{"compound": "trigonal SrInAlGe2", "space_group": "P3m1", "method": "HISS", "density of states within about 0.4 eV of the Fermi energy [states/eV per atom]": 0.064}
{"compound": "orthorhombic In3As2Sb(010) surface", "space_group": "Cmc21", "system": "d_slab = 11.4 Å", "method": "HISS+SOC", "computed bandgap [eV]": 1.23}